Calculated properties

Cu2Al2TeSe3 [C2] by r²SCAN -> largest longitudinal e 0.03 C/m², largest longitudinal d 0.4 pC/N, largest shear d 0.9 pC/N, size of hydrostatic d 0.1 pC/N, largest longitudinal g 5.2 mV m/N, largest thickness coupling k2 0.0 %
Li2O2 [P-62m] by r²SCAN -> largest longitudinal e 0.22 C/m², largest longitudinal d 1.7 pC/N, largest shear d 3.3 pC/N, size of hydrostatic d 0.0 pC/N, largest longitudinal g 27.6 mV m/N, largest thickness coupling k2 0.4 %
zinc-blende BN by r²SCAN -> largest longitudinal e 1.11 C/m², largest longitudinal d 1.2 pC/N, largest shear d 2.1 pC/N, size of hydrostatic d 0.0 pC/N, largest longitudinal g 18.8 mV m/N, largest thickness coupling k2 2.0 %
Sr4Bi2O [I4mm] by r²SCAN+rVV10 and r²SCAN -> largest longitudinal e 2.28 C/m², largest longitudinal d 59.5 pC/N, largest shear d 56.8 pC/N, size of hydrostatic d 30.9 pC/N, largest longitudinal g 140 mV m/N, largest thickness coupling k2 26.9 %
Ba4PdP2 [I-42d] by r²SCAN+rVV10 and r²SCAN -> largest longitudinal e 0.04 C/m², largest longitudinal d 1.7 pC/N, largest shear d 19.4 pC/N, size of hydrostatic d 0.0 pC/N, largest longitudinal g 7.0 mV m/N, largest thickness coupling k2 0.0 %
CuSc5S8 [F-43m] by r²SCAN -> largest longitudinal e 0.08 C/m², largest longitudinal d 1.2 pC/N, largest shear d 2.1 pC/N, size of hydrostatic d 0.0 pC/N, largest longitudinal g 9.4 mV m/N, largest thickness coupling k2 0.0 %
BaP10 [Cmc2_1] by r²SCAN -> largest longitudinal e 0.26 C/m², largest longitudinal d 7.0 pC/N, largest shear d 12.0 pC/N, size of hydrostatic d 6.4 pC/N, largest longitudinal g 68.8 mV m/N, largest thickness coupling k2 1.5 %
MnS3O9 [Cc] by r²SCAN+U and HSE06 -> largest longitudinal e 0.33 C/m², largest clamped film e31f 0.65 C/m²
Nd3MnGaS7 [P63] by r²SCAN and HSE06 -> largest longitudinal e 1.61 C/m², largest longitudinal d 42.0 pC/N, largest shear d 44.1 pC/N, size of hydrostatic d 12.5 pC/N, largest longitudinal g 177 mV m/N, largest thickness coupling k2 17.8 %
MgZnTe2 [Cm] by r²SCAN+rVV10 and r²SCAN -> largest longitudinal e 0.09 C/m², largest longitudinal d 2.5 pC/N, largest shear d 5.4 pC/N, size of hydrostatic d 0.5 pC/N, largest longitudinal g 32.6 mV m/N, largest thickness coupling k2 0.1 %
ZnGeAsP [Cc] by r²SCAN -> largest longitudinal e 0.18 C/m², largest longitudinal d 1.2 pC/N, largest shear d 2.3 pC/N, size of hydrostatic d 0.6 pC/N, largest longitudinal g 10.3 mV m/N, largest thickness coupling k2 0.2 %
FeSi-type RuSi [P213] by r²SCAN -> largest longitudinal e 1.46 C/m², largest longitudinal d 4.9 pC/N, largest shear d 8.5 pC/N, size of hydrostatic d 0.0 pC/N, largest longitudinal g 10.9 mV m/N, largest thickness coupling k2 1.1 %
InCrSbO6 [P4_2nm] by r²SCAN+U and HSE06 -> largest longitudinal e 0.47 C/m², largest longitudinal d 4.1 pC/N, largest shear d 10.7 pC/N, size of hydrostatic d 0.1 pC/N, largest longitudinal g 19.2 mV m/N, largest thickness coupling k2 0.4 %
CdGaAsS [R3m] by r²SCAN -> largest longitudinal e 0.13 C/m², largest longitudinal d 1.4 pC/N, largest shear d 1.9 pC/N, size of hydrostatic d 0.0 pC/N, largest longitudinal g 13.5 mV m/N, largest thickness coupling k2 0.1 %
Ta2Co2AlSb [I-42d] by r²SCAN -> largest longitudinal e 0.78 C/m², largest longitudinal d 4.0 pC/N, largest shear d 7.0 pC/N, size of hydrostatic d 0.0 pC/N, largest longitudinal g 15.1 mV m/N, largest thickness coupling k2 0.7 %
K2Se3 [Cmc2_1] by r²SCAN+rVV10 and r²SCAN -> largest longitudinal e 0.39 C/m², largest longitudinal d 10.8 pC/N, largest shear d 16.8 pC/N, size of hydrostatic d 10.0 pC/N, largest longitudinal g 116 mV m/N, largest thickness coupling k2 4.1 %